We ran r²SCAN+U on Li₄CoFe₃O₈ in C2 and found that its calculated band gap is 1.62 eV. When Cs₂Co₂O₅ in Cmce is calculated with r²SCAN, the calculated band gap is 1.26 eV. When Mn₂GaN₄ in Fd-3m is calculated with r²SCAN, the calculated band gap is 0.00 eV. When KTl₂NbTe₄ in I-42m is calculated with r²SCAN+rVV10, the calculated band gap is 1.42 eV. When Na₂GeVO₅ in P4/nmm is calculated with r²SCAN+U, the calculated band gap is 2.10 eV. We ran r²SCAN+D4 on N₂S₅O₇ in P1 and found that its calculated band gap is 1.96 eV. We ran HSE on InMo₃S₃ in P6₃/m and found that its calculated band gap is 0.00 eV. We ran HSE on KTlSeO₃ in P-3 and found that its calculated band gap is 3.48 eV. When Cu₂FeSiSe₄ in I-42m is calculated with HSE, the calculated band gap is 1.94 eV. We ran GGA-PBE on AgF₄ in R-3 and found that its calculated band gap is 0.00 eV. When Ag3SO4 in Fm-3m is calculated with TASK, the calculated band gap is 3.71 eV. We ran r²SCAN on Rb₂GdGaSi₄O₁₂ in C2/c and found that its calculated band gap is 4.81 eV.